Crystal	System	Theory	Remark	Result
amorphous In-Ga-Zn oxide (In:Ga:Zn = 1:3:2)	Ga atom (bonded to 4 O; 3.17 Å from the defect) at interstitial H (charge +1; as a hydroxyl; nearest metals Ga at 2.4 Å, In at 2.6 Å, Ga at 2.7 Å, Zn at 2.9 Å and Ga at 3.2 Å)	DFT (r2SCAN)	such values missed their lab check; a learned potential made the glass; the sign means little, as η is near 1	⁷¹Ga quadrupole coupling constant (C_Q) -14.8 MHz; EFG asymmetry parameter η 0.92
Ni at the Σ13 (431)[-111] symmetric tilt grain boundary in fcc Cu	substituted for the most compressed Cu atom, one solute atom per 0.98 nm² of grain boundary	DFT (r2SCAN)	this method missed its lab check	energy change on moving the solute from a substitutional site in bulk Cu to the segregation site 0.02 eV
theta-Al2O3	N atom occupying an O lattice site neighboring a F atom occupying an O lattice site, charge -1, spin 1/2, on the O site with 3 Al at a mean 1.83 Å and the O site with 4 Al at a mean 1.93 Å, about C1 symmetry, nucleus: F with 2 Al at 1.82 to 1.89 Å, part of the defect, 1.82 Å from the atom with the most spin	hybrid DFT (HSE06)	this charge is never the stable one; in a test radical the isotropic part was over 25% off the all-electron value	Fermi contact hyperfine constant for ¹⁹F 993 MHz; anisotropic ¹⁹F hyperfine constant b (A∥ = a + 2b) 53.1 MHz
amorphous In-Ga-Zn oxide (In:Ga:Zn = 1:2:1)	O atom (bonded to 1 In, 1 Ga and 2 Zn; to 1 Ga and 2 Zn without the defect; 3.66 Å from the defect) at interstitial H (charge -1; as a hydroxyl; nearest metals Zn at 2.5 Å, Zn at 2.5 Å, Ga at 2.6 Å, Ga at 2.6 Å and Ga at 2.9 Å)	LAK on r2SCAN geometries	such values missed their lab check; a learned potential made the glass; metals trap two of the electrons, and in HSE06 such forms are almost never as stable as charge +1; includes a lasting rearrangement of the glass; the sign means little, as η is near 1	¹⁷O C_Q -2.82 MHz